Simulation summary

pristine GaAs(110), Sn atom (bonded to 3 N, and to As of the surface) of intact adsorbed Sn(NMe2)4, adsorbate coverage of 0.74 per nm² by HSE06 ΔSCF on r²SCAN+rVV10 geometries (remark: not checked against measurements; partly dissociated, with a bond stretched by over 18%) -> Sn 3d5/2 XPS shift relative to Sn bonded to 4 N in tetrakis(dimethylamido)tin vapor -0.45 eV